Computed values

crystal	space group	system	method	remark	result
(001) WCo3 surface	Pmmn, orthorhombic	terminated by 2 Co, with Co beneath	r²SCAN	-	outward relaxation of surface Co atoms relative to the slab center -0.02 Å
Nb3Te0.75Sn0.25	Pm-3n, cubic	chemically disordered alloy	r²SCAN	-	mixing energy -29.1 meV per atom; mixing enthalpy interaction parameter -0.622 eV per shared site; spin magnetisation per atom 0.00 Bohr magnetons per atom; crystal density 9.15 g/cm³; excess volume relative to Vegard's law -0.2 %
(010) Cs2CoO3 surface	Cmce, orthorhombic	Cs-terminated, with O beneath	r²SCAN+U	-	surface formation energy 0.14 J/m^2
AgRuF6	R-3	(01-12) surface, ending in F over 2 F, from the bulk band edges	r²SCAN	-	CBM depth below vacuum 6.83 eV
(001) Nb2GeSiSb2 surface	P-4m2, tetragonal	Sb-terminated, with Nb beneath	r²SCAN	-	outward relaxation of surface Sb atoms relative to the slab center 0.06 Å
(101) LaPd4In2 surface	I4/mmm, tetragonal	terminated by a half-occupied layer of La, with In beneath	r²SCAN	-	outward relaxation of surface La atoms relative to the slab center -0.54 Å
Zn4InGaO7	P6_3/mmc, hexagonal	neutral O vacancy, 4e site (0, 0, 0.11), under O-rich conditions	r²SCAN	-	E_form 4.24 eV
bixbyite scandium sesquioxide	-	vacancy–vacancy defect pair (V_O–V_Sc)	r²SCAN	the host may rearrange around v_O–v_Sc(+2)	pairing energy for V_O (q = +2) + V_Sc (q = 0) ⇌ (V_O-V_Sc) (q = +2) (energy cost of separating the pair) 1.41 eV
(010) K3Os(SO2)(CN)4·H2O surface	P-1, triclinic	H-terminated, with OH (out of ONH), N (out of ONH) and KC beneath	r²SCAN+rVV10	-	scalar surface stress ½ Tr f (positive if tensile) 0.2 N/m
(10-10) Zr5Sb3P surface	P6_3/mcm, hexagonal	Sb-terminated, with Zr beneath	r²SCAN	-	E_vac − EF 4.23 eV
Sc0.65Y0.35VO4	I4_1/a, tetragonal	chemically disordered alloy	HSE06	-	theoretical electronic band gap Eg with SOC included 4.14 eV; theoretical smallest direct band-gap energy Eg,dir 4.14 eV; theoretical band gap bowing parameter 0.30 eV
monoclinic zirconium(IV) oxide	-	Ni hopping between interstitial positions, doubly positive	r²SCAN	At the highest saddle the closed shell isn't the lowest electronic state; If the spin changes on the way, to 2 unpaired electrons, the barrier in r2SCAN could be as low as 3.06 eV; If the spin changes on the way, to 2 unpaired electrons, the barrier in HSE06 could be as low as 2.79 eV; this method missed its lab check	migration energy within the (1 0 0) plane 3.71 eV
GaAlN2	P3m1, trigonal	antisite N on the Ga sublattice	DD-RSH-CAM	-	E(+2/+1) - E_VBM 1.23 eV; E_CBM - E(+2/+1) 3.64 eV; E(+1/0) - E_VBM 2.49 eV; donor ionization energy (+1/0) 2.39 eV
(122) MgCo6AsP3 surface	Amm2, orthorhombic	CoP-terminated, with 3 Co beneath	r²SCAN	-	E_vac − EF 4.43 eV
Mg3HgS4	Pmn21	S vacancy, site 4b at 0.24 0.34 0.13, in the growth that favours it most	r²SCAN with HSE06 band edges	further charges may be stable	formation energy for EF in the middle of the band gap 2.35 eV
(100) orthorhombic lanthanum iron oxide surface	Pnma, orthorhombic	terminated by 2 O, with La beneath	r²SCAN+U	-	theoretical forbidden gap width at the crystal surface 2.55 eV
norsethite barium magnesium carbonate	R-3c, rhombohedral	Al substitutional on Mg	r²SCAN with HSE06 band edges	further charges may be stable	zero-phonon line for hole capture in charge state 0 5.08 eV; E_rel (h⁺ capture at q = 0) 2.66 eV; average phonon energy ⟨ħω⟩ for hole trapping at a defect of charge 0 96 meV; classical barrier ΔEb for non-radiative hole capture in the 0 charge state 0.55 eV; luminescence band maximum for radiative capture of a hole by the defect with charge 0 2.42 eV; photoluminescence linewidth at 300 K for recombination of a valence-band hole with the defect in charge state 0 1.22 eV
CaCu2S2	P-3m1, trigonal	H interstitial	HSE06	further charges may be stable	E(+1/-1) - E_VBM 1.02 eV; E_CBM - E(+1/-1) 1.40 eV
ThPoO	P4/nmm, tetragonal	-	HSE06	-	theoretical band gap energy Eg of the free-standing monolayer 1.39 eV
CsBC3ClF9	P2_13, cubic	neutral Cs vacancy, Cs-rich growth conditions	r²SCAN	-	ΔEf without atomic relaxation 6.79 eV; ΔM_net 1 μ_B
LiBa2ReN4	P21/m	K on Ba's site, site 2e at 0.69 0.25 0.42, in the growth that favours it most	r²SCAN with HSE06 band edges	further charges may be stable	formation energy for EF in the middle of the band gap 0.82 eV
zinc-blende BP	F-43m	Ge on B's site	HSE06	further charges may be stable	E(+1/0) - E_VBM 1.91 eV; donor ionization energy (+1/0) 0.06 eV
aluminium nitride (AlN)	-	Ti–Zn defect pair (Ti_Al–Zn_Al)	r²SCAN	-	E(+1/0) - E_VBM 0.06 eV; acceptor ionization energy (0/-1) 3.78 eV
(110) ZrV2Ga4 surface	I4/mmm, tetragonal	Ga-terminated, with 2 V beneath	r²SCAN	-	E_vac − EF 4.89 eV